Calculated properties

We ran r2SCAN on Sc5Pd2 [Cccm] and found that its mean Bader effective charge QB of Sc is 1.17 e and its mean Bader effective charge QB of Pd is -2.92 e.
We ran r2SCAN on BaIrP [Cmce] and found that its abs. cross section per particle volume (small sphere in water, 400–700 nm) is 13 μm²/μm³ and its abs. cross section per particle volume (small sphere in water, 700–1350 nm) is 4.0 μm²/μm³.
When Cs2Sn2Te2Se [C2/m] is calculated with r2SCAN+rVV10 shifted to the HSE06 gap, the theoretical absorption threshold measured from the band-gap energy is 0.35 eV, the lowest photon energy with direct absorption coefficient α_dir ≥ 10 μm⁻¹ is 1.80 eV, the absorption coefficient at 589 nm from direct transitions is 31 per μm and the η_max of an ideal 0.5 μm thick solar cell (direct transitions only) is 12.8 %.
We ran r2SCAN on Ca2InSn [Fm-3m] and found that its bare intraband plasma frequency ħω_p is 6.04 eV, its position of the lowest plasmon resonance is 11.57 eV, its −ε′/ε″ (633 nm) is 0.89, its percentage of solar radiation absorbed by an opaque slab is 32 %, its visible light transmittance of a 10 nm film is 40 % and its average interband ε₂ between 800 and 2500 nm is 21.
We ran r2SCAN on ScMn6Ga2Ge4 [P-6m2] and found that its stiffness matrix element C11 is 175 GPa, its stiffness matrix element C12 is 23.1 GPa, its stiffness matrix element C13 is 47.4 GPa, its stiffness matrix element C33 is 240 GPa and its stiffness matrix element C44 is 74.8 GPa.
When manganese(II) phosphide (Mn3P2) [P-4m2] is calculated with HSE06, the theoretical band-gap energy is 0.0 eV.
We ran r2SCAN on Li8TcO6 [R-3] and found that its net magnetic moment μ is 0.0 μ_B/atom.
When IrPd8 [I4/mmm] is calculated with r2SCAN, the magnitude of the Ir spin magnetic moment with spin-orbit coupling is 1.12 μB, the magnitude of the Pd spin magnetic moment with spin-orbit coupling is 0.37 μB and the net spin magnetisation including spin-orbit coupling is 3.93 μB per formula unit.
When C13H21ClO4 [P-1] is calculated with r2SCAN+rVV10, the effective hole mass along a direction 2 degrees from the crystallographic b axis is 7.6 mₑ and the mh at 14° to [001] is 15 mₑ.
We ran r2SCAN on VRh6Sb [P4/mmm] and found that its modulus of rigidity (G) is 126 GPa, its Young's modulus is 323 GPa, its Poisson ratio (ν) is 0.28, its crystallographic density Dx is 11.5 g cm⁻³, its bulk modulus of elasticity is 246 GPa and its AU is 0.24.
When Mg3Pd12Ag [P4/mmm] is calculated with r2SCAN, the ε2^inter(3 eV) is 9.7 and the ε2^inter(5 eV) is 4.6.
We ran HSE06 on Cu3SnBr2F6 [C2/m] and found that its theoretical lowest direct bandgap is 0.66 eV.
When potassium hypomanganate (K3MnO4) [P213] is calculated with r2SCAN+U, the NV (300 K) is 4.6e+20 cm⁻³, the spacing between the uppermost valence band and the next one of like spin is 0.00 eV and the magnitude of the VBM offset between spin channels is 1.24 eV.
When Y2GaAl [P21/m] is calculated with r2SCAN, the Y 4d PDOS per atom integrated over occupied states is 1.9, the EF-referenced center of mass of the occupied Y 4d partial DOS is -1.41 eV, the Ga 4s PDOS per atom integrated over occupied states is 1.1, the EF-referenced center of mass of the occupied Ga 4s partial DOS is -6.25 eV, the Ga 4p PDOS per atom integrated over occupied states is 2.5 and the EF-referenced center of mass of the occupied Ga 4p partial DOS is -1.79 eV.
When La3Ir2Zn9 [Immm] is calculated with r2SCAN, the La 5d PDOS per atom integrated over occupied states is 2.9, the EF-referenced center of mass of the occupied La 5d partial DOS is -2.32 eV, the La 4f PDOS per atom integrated over occupied states is 0.2, the EF-referenced center of mass of the occupied La 4f partial DOS is -1.50 eV, the Ir 5d PDOS per atom integrated over occupied states is 8.4 and the EF-referenced center of mass of the occupied Ir 5d partial DOS is -2.24 eV.
When C2H10Cl4CuN2 [P21/c] is calculated with r2SCAN+rVV10, the effective hole mass for density of states calculations is 1.8 mₑ, the NV (300 K) is 6.2e+19 cm⁻³ and the spacing between the uppermost valence band and the next one of like spin is 0.12 eV.
When B2 LuHg is calculated with r2SCAN, the abs. cross section per particle volume (small sphere in water, 400–700 nm) is 16 μm²/μm³ and the abs. cross section per particle volume (small sphere in water, 700–1350 nm) is 8.1 μm²/μm³.
We ran r2SCAN on tetragonal thorium diarsenide and found that its principal component of the electric field gradient at the thorium site is 12.2 ×10²¹ V/m², its electric field gradient asymmetry η at the thorium nucleus is 0.00, its Th NQCC (absolute value) is 920 MHz and its highest ν_NQR(Th) is 276 MHz.
When Cu3Nb2O8 [P-1] is calculated with r2SCAN shifted to the HSE06 gap, the lowest photon energy with direct absorption coefficient α_dir ≥ 1 μm⁻¹ is 3.63 eV, the theoretical absorption threshold measured from the band-gap energy is 0.12 eV, the lowest photon energy with direct absorption coefficient α_dir ≥ 10 μm⁻¹ is 3.85 eV, the absorption coefficient at 589 nm from direct transitions is 0.00 per μm and the η_max of an ideal 0.5 μm thick solar cell (direct transitions only) is 0.8 %.
We ran r2SCAN on NiCu [Pnma] and found that its cell volume per atom is 11 Å3/atom.
We ran r2SCAN+U on LiWF5 [C2/c] and found that its hole effective mass along [001] is 31 mₑ.
When Au3In4 [C2/m] is calculated with r2SCAN, the intensity reflection coefficient at 450 nm is 78 %, the intensity reflection coefficient at 550 nm is 74 %, the intensity reflection coefficient at 633 nm is 70 % and the intensity reflection coefficient at 650 nm is 70 %.
We ran r2SCAN on FeIr3 [P4/mmm] and found that its mean Bader effective charge QB of Fe is 0.72 e and its mean Bader effective charge QB of Ir is -0.24 e.
We ran r2SCAN+rVV10 on BaSr2As4 [Fdd2] and found that its electron effective mass along the a axis is 0.24 mₑ, its electron effective mass along c is 1.3 mₑ and its electron effective mass me* along the b direction is 1.4 mₑ.